Within r2SCAN+rVV10, C$_{12}$H$_{12}$Cl$_{2}$GaN (space group P2$_{1}$) is found to have a mean electron effective mass of 3.90 m_e.

Ni$_{2}$UO$_{2}$(PO$_{4}$)$_{2}$ (space group C2/m) was studied in r2SCAN+U, where its sizes of spin moments (with spin-orbit coupling, Ni) equals 1.72 μB.

C$_{14}$H$_{22}$O$_{4}$ (space group P2$_{1}$) was studied in r2SCAN+rVV10 shifted to the HSE06 gap, where its refractive index at 589 nm (nearly perpendicular to the ab plane) equals 1.60, its refractive index at 589 nm (along b) equals 1.62 and its refractive index at 589 nm (at 4° from a) equals 1.62.

MgPt$_{12}$B$_{4}$ (magnesium platinum boride) (space group Im$\bar{3}$) was studied in DFT-r2SCAN, where its interband ε2 (3 eV) equals 15 and its interband ε2 (5 eV) equals 10.

LaSc2Zn3 (space group P4/mmm) was studied in DFT-r2SCAN, where its states at the Fermi level per eV per atom of its element (La 5d) equals 1.46, its states at the Fermi level per eV per atom of its element (La 4f) equals 0.14, its states at the Fermi level per eV per atom of its element (Sc 3d) equals 1.16 and its states at the Fermi level per eV per atom of its element (Zn 3d) equals 0.018.

C$_{14}$H$_{10}$O$_{4}$N$_{2}$ (space group P$\bar{1}$) was studied in r2SCAN+rVV10, where its field gradient Vzz (N) equals -10.9 ×10²¹ V/m², its field gradient's asymmetry (N) equals 0.38, its quadrupole coupling size (N) equals 5.37 MHz and its highest NQR line (N) equals 4.53 MHz.

Within r2SCAN+U, CrSnF$_{5}$ (chromium tin fluoride) (space group Immm) is found to have a mean electron effective mass of 1.60 m_e.

intermetallic CoRh$_{14}$Pt (space group Amm2) was studied in DFT-r2SCAN, where its states at Fermi level with spin-orbit coupling equals 1.33 per eV per atom and its cohesive energy with spin-orbit coupling equals 5.19 eV/atom.